According to SevenNet-l3i5 (machine-learned potential), SrMgZn2 (R3m) has an elastic constant C44 of 10.89 GPa, a Poisson's ratio (Hill average) of 0.304, a longitudinal speed of sound in a polycrystal of 3.523 km/s, a transverse speed of sound in a polycrystal of 1.869 km/s and an elastic Debye temperature of 210.8 K. According to rVV10+U, ErPtBi (F-43m) has a density of states within about 0.2 eV of the Fermi level of 0.093 states/eV per atom, a spin polarisation near the Fermi level of -18.41 % and a largest spin moment on one atom of 3.027 μB. According to GGA-PBEsol, Hg3Zn2Se2Te3 (R3m) has a volume of 29.5 Å³ per atom. According to HSE, MgZn2In2Se6 (P1) (remark: without LO-TO splitting) has a highest zone-center phonon of 312 cm⁻¹. At the MN15-L level, SrAl2Te4 (P4/nbm) (-3% (110) biaxial strain, out-of-plane dimension fixed) shows a calculated band gap of 1.76 eV. According to DFT-LDA, H2AlI5 (P1) has a calculated smallest direct gap of 2.921 eV. According to GGA-PBEsol, Na2SnAs2 (P-3m1) (remark: without LO-TO splitting) has a highest zone-center phonon of 192 cm⁻¹. At the GGA-PBEsol level, VPtTe4 (P-3m1) shows a density of states within about 0.2 eV of the Fermi level of 0.627 states/eV per atom, a spin polarisation near the Fermi level of 64.74 % and a largest spin moment on one atom of 2.202 μB. In the lab, TaB2 (P6/mmm) shows a density of 12.38 g/cm³ and a = 3.098, c = 3.225 Å (C32 (AlB2 type)). According to r²SCAN, AlB2-type TaB2 has a density of 12.30 g/cm³, a mean distance to the nearest neighbour of 2.000 Å, a lattice constant a of 3.091 Å, a lattice constant c of 3.304 Å and a mean distance from Ta to its 12 nearest neighbours of 2.432 Å. In experiments on Ga2O3 (R-3c), the smallest direct gap is 5.3 eV (α (corundum)). At the DFT-LDA level, corundum-type Ga2O3 shows a calculated smallest direct gap of 2.976 eV. According to r²SCAN, Li2SrTiO4 (I-42m) has a lowest optical phonon at the zone centre (negative if imaginary) of 180.9 cm⁻¹, a mean electronic relative permittivity of 3.431, a long-wavelength refractive index (mean over directions) of 1.852 and a birefringence (extraordinary less ordinary index) of 0.027. According to MACE-MPA-0 (machine-learned potential), In3BP4 (P-4m2) has a formation energy of 0.00 eV per atom. According to r²SCAN, Co2NbSi2 (I4/mmm) (ε_biax = +0.8% in the (100) plane) has a volume of 12.7 Å³ per atom. According to GGA-PBEsol, Rb2NbSeCl5 (I4mm) has a mean electronic relative permittivity of 3.786, a long-wavelength refractive index (mean over directions) of 1.946 and a lowest optical phonon at the zone centre (negative if imaginary) of 12.36 cm⁻¹. According to SevenNet-0 (machine-learned potential), CoPt3O6 (Cmmm) (remark: not the ground state) has a lowest optical phonon at the zone centre (negative if imaginary) of 71.07 cm⁻¹. According to vdW-DF3-opt2, CdHg2Zn2Se5 (R3m) has a formation energy of -0.40 eV per atom.